Simulation summary

According to r2SCAN, K₆MnO₄ (#186) has a largest local spin magnetic moment μ_spin of 4.360 μB.